compound	space group	case	method	remark	result
iron (Fe)	Im-3m, no. 229	cleavage through a sheet of Cu on Fe sites in the (110) plane, Γ_Cu = 4.55 nm⁻² (1 per 4 primitive 2D cells), cell charge q = 0, cleaved between atomic planes spaced by 1.97 Å	r2SCAN on rescaled PBEsol geometries	not checked against measurements	change in the rigid work of separation per Cu atom (from the pure crystal's) -0.61 eV; peak traction (in rigid separation, estimated at PBEsol's peak opening) 29.4 GPa; relative change in the peak traction (from the pure crystal's, estimated at PBEsol's peak opening) -11.1 %
ruthenium (Ru)	P63/mmc, no. 194	cleavage through a sheet of Cu on Ru sites in the (0001) plane, Γ_Cu = 3.95 nm⁻² (1 per 4 primitive 2D cells), cell charge q = 0, cleaved between atomic planes spaced by 2.13 Å	r2SCAN meta-GGA	not checked against measurements	change in the rigid work of separation per Cu atom (from the pure crystal's) -1.08 eV; peak traction (in rigid separation) 35.3 GPa; relative change in the peak traction (from the pure crystal's) -10.8 %